Computed values

amorphous SiO2 with 4.1 OH per nm², Mo(CO)6 adsorbed on a full inhibitor layer of methanesulfonic acid (bound by MeSO3H + OH* → CH3SO3* + H2O; 3.4 per nm²), 1.45 nm² cell
functional: HSE06-D3(BJ)//r²SCAN+rVV10
remark: not checked against measurements; one patch of a glass that a learned potential made; the slab has a lower form
adsorption energy for molecular (undissociated) adsorption, negative if favorable: -0.67 eV